{"formula": "ZrHf2Y", "sg": "Pmm2", "xc": "PW91", "average DOS within approximately ±0.2 eV of the Fermi level [states/eV per atom]": 0.817, "mean magnitude of the group velocity on the Fermi surface [10⁵ m/s]": 2.802}
{"formula": "ZnO", "sg": "P4/mmm", "xc": "vdW-DF-C09", "remark": "doubtful: it relaxed to a cell whose proportions differ from the given one's by over 8%", "heat of formation [eV atom⁻¹]": -1.23, "lab value": "ZnO (zincite, P63mc): formation enthalpy = -348.3 kJ/mol (298 K)"}
{"formula": "HfNb3O8", "sg": "Immm", "xc": "PBE", "heat of formation [eV atom⁻¹]": -2.69}
{"formula": "ReMoS2Se2", "sg": "Pm", "case": "biaxial ε∥ = -1.2%, (001) plane", "xc": "PBE+D3(BJ)", "a-axis length [Å]": 5.551, "unit cell dimension b [Å]": 3.109, "cell length c [Å]": 12.63, "crystal density [g/cc]": 7.684, "average nearest-neighbor distance [Å]": 2.428, "shortest Se nearest-neighbour distance [Å]": 2.505}